Calculated properties

crystal; space group; functional; total energy with respect to the C2 configuration with 33% unlike-atom pairs [meV atom⁻¹]
TeSe5; P1, No. 1; PET-OMAD-S+D3(BJ) (machine-learned potential); -8.267